Computed values

Within PBEsol ΔSCF on r2SCAN+rVV10 geometries, a surface Hf atom (bonded to 6 O, and to Se of the adsorbate; 3.3 Å below the adsorbate-free surface's top heavy atom) beside intact adsorbed H2Se on amorphous HfO2 with 6.7 OH groups/nm² (coverage = 0.84/nm2) (remark: its lab check passed, but had no case like this; one small patch, and a learned potential made the glass; less sure for a transition metal in a compound) is found to have a Hf 4f7/2 core-level shift with respect to the substrate line of 0.20 eV.